## Cu2CdSnTeSe3 (Cm), Se vacancy, site 2a at 0.88 0 0.77, in the growth that favours it most
r2SCAN+rVV10 with HSE06 band edges results
remark: further charges may be stable
formation energy with Fermi level in mid gap: 1.20 eV

## Ba4Nb2TeO12 (R3m), Vac_O, 9b site (0.17, 0.83, 0.5), under growth conditions most favorable to the defect
r2SCAN with HSE06 band edges results
remark: further charges may be stable
formation energy with Fermi level in mid gap: 1.55 eV

## Zr2N2Se (P6_3/mmc), Fe_Zr, in the growth regime where the defect forms most readily
r2SCAN with HSE06 band edges results
remark: further charges may be stable
formation energy with Fermi level in mid gap: 2.60 eV

## SrCuSbOSe2 (P2_1/m), F_Se, site 2e, (x, y, z) = (0.58, 0.25, 0.71), μ limit with the lowest defect E_form
r2SCAN with HSE06 band edges results
formation energy with Fermi level in mid gap: 1.70 eV

## double perovskite lanthanum zinc titanate, Al_Zn, in the growth regime where the defect forms most readily
r2SCAN with HSE06 band edges results
remark: further charges may be stable
formation energy with Fermi level in mid gap: -0.45 eV

## BaPtCl6 (barium hexachloroplatinate(IV)) (C2/c), H_i, in the growth regime where the defect forms most readily
r2SCAN+rVV10 with HSE06 band edges results
formation energy with Fermi level in mid gap: 0.57 eV

## Rb2TbScTe4 (P2/m), Mg_Sc, in the growth regime where the defect forms most readily
r2SCAN+rVV10 with HSE06 band edges results
remark: further charges may be stable
formation energy with Fermi level in mid gap: 0.16 eV

## Bi12SnO20 (I23), Cl_O, 8c site (0.19, 0.19, 0.19), most favorable growth conditions for this defect
r2SCAN with HSE06 band edges results
formation energy with Fermi level in mid gap: 0.95 eV

## Ru3Al2Si3 (P-1), Si vacancy, site 2i at 0.27 0.03 0.52, in the growth that favours it most
r2SCAN with HSE06 band edges results
formation energy with Fermi level in mid gap: 0.62 eV

## ScI3 (scandium(III) iodide) (R-3), Vac_I, in the growth regime where the defect forms most readily
r2SCAN+rVV10 with HSE06 band edges results
formation energy with Fermi level in mid gap: 0.32 eV

## HfGe2O6 (C2/c), F_O, Wyckoff position 8f (0.13, 0.49, 0.95), at the chemical potential limit most favorable to the defect
r2SCAN with HSE06 band edges results
remark: further charges may be stable
formation energy with Fermi level in mid gap: 0.27 eV

## Sr2(NO3)(OH)3 (P-62m), Sr_i, at the chemical potentials of the host's decomposition phases
r2SCAN with HSE06 band edges results
remark: further charges may be stable
formation energy with Fermi level in mid gap: 3.23 eV

## SrZnO2 (strontium zincate) (Pnma), F_O, 4c site (0.26, 0.25, 0.46), most favorable growth conditions for this defect
r2SCAN with HSE06 band edges results
formation energy with Fermi level in mid gap: 0.41 eV

## ordered ZnGe0.5Si0.5N2 (P2_1), Co_Zn, 2a site (0.08, 0, 0.37), in equilibrium with the host's decomposition products
r2SCAN with HSE06 band edges results
formation energy with Fermi level in mid gap: 1.71 eV

## ordered MgSn0.5Ge0.5P2 (I-4), Al_Ge, in the growth regime where the defect forms most readily
r2SCAN with HSE06 band edges results
remark: further charges may be stable
formation energy with Fermi level in mid gap: 0.36 eV

## Sr3Ga3SbSi2O14 (P321), Al_Si, in the growth regime where the defect forms most readily
r2SCAN with HSE06 band edges results
formation energy with Fermi level in mid gap: 0.38 eV

## CuAu-I ordered InGaAs2 (P-4m2), Mg on Ga's site, in the growth that favours it most
r2SCAN+rVV10 with HSE06 band edges results
formation energy with Fermi level in mid gap: 0.33 eV

## AgCuZnSiTe4 (I-4), Sr_Ag, in the growth regime where the defect forms most readily
r2SCAN+rVV10 with HSE06 band edges results
formation energy with Fermi level in mid gap: 2.40 eV

## RhSbS3 (Pnma), Rh on Sb's site, in the growth that favours it most
r2SCAN with HSE06 band edges results
formation energy with Fermi level in mid gap: 1.26 eV

## CdIn2GeAs4 (I-42m), In_Cd, in the growth regime where the defect forms most readily
r2SCAN+rVV10 with HSE06 band edges results
formation energy with Fermi level in mid gap: -0.01 eV

## Zn3P2S8 (P-4n2), As_S, 8i site, fractional coordinates 0.02, 0.75, 0.86, growth regime where this defect forms most readily
r2SCAN with HSE06 band edges results
formation energy with Fermi level in mid gap: 1.89 eV

## CuAlCl4 (P-42c), interstitial H, in the growth that favours it most
r2SCAN with HSE06 band edges results
formation energy with Fermi level in mid gap: 2.03 eV

## LiAlGe (F-43m), Vac_Ge, in the growth regime where the defect forms most readily
r2SCAN with HSE06 band edges results
remark: further charges may be stable
formation energy with Fermi level in mid gap: 2.67 eV

## Nb2Pd3Se8 (Pbam), Pd vacancy, site 2a at 0 0 0, in the growth that favours it most
r2SCAN with HSE06 band edges results
formation energy with Fermi level in mid gap: 1.40 eV